Simulation summary

When YFe$_4$Zn (No. 216) is calculated with r2SCAN, the unscreened Drude ħω_p is 3.46 eV, the lowest plasmon energy is 10.52 eV, the plasmonic quality factor −ε$_1$/ε$_2$ at 633 nm is 0.21, the solar absorptance of an opaque sample is 38 %, the daylight transmission at 10 nm thickness is 24 % and the average imaginary part of the interband relative permittivity (800–2500 nm) is 51.